At the SevenNet-l3i5 (machine-learned potential) level, the (0001) surface of D019 Ti3Sn (P63/mmc) (4.7 Å film) shows a surface energy of 1.02 J m-2.
According to PBE, a (010) film of FeNiB (about 8 Å thick ({100} on the underlying tetragonal axes), with Mn for the outermost Fe) has an average DOS within approximately ±0.2 eV of the Fermi level of 0.564 states/eV per atom, a spin polarization ratio near the Fermi energy of -43.77 % and a largest local magnetic moment (spin contribution) of 3.938 μ_B.
According to RPBE+D3(BJ), a sheet of tetradymite-type Sb2SeTe2 (1 layer) has an electron effective mass m* of 0.11 mₑ.
According to PBE, SnSiO4 (Pmn21) has a volume per atom of 10.2 Å³ per atom.